Simulation summary

According to SevenNet-0 (machine-learned potential), NbPdAl [P63/mmc] has a B0 of 180 GPa.

At the MACE-MPA-0 (machine-learned potential) level, Au3Ag4 [Immm] shows a B0 of 100 GPa.